Calculated properties

formula	symmetry	system	method	unrelaxed E_form [eV]	net moment change [Bohr magnetons]
thortveitite-type In2Ge2O7	C2/m	neutral O vacancy, site 2c at 0 0 0.5, O-rich	r2SCAN	4.44	0.0